[HISS] orthorhombic GaGeMn4 (space group No. 63) (remark: doubtful: it includes the strain energy of another functional's geometry): alloy formation enthalpy from the I4/mmm parent compounds Mn2Ge and Mn2Ga = -24.69 meV per atom